Calculated properties

HSE06 predicts that the N–Ti complex (N_{O}–Ti_{Hf}) in baddeleyite-type hafnium oxide has a metastable ε(1-/0) − E_v of 1.73 eV and a metastable E_c − ε(1-/0) of 3.96 eV.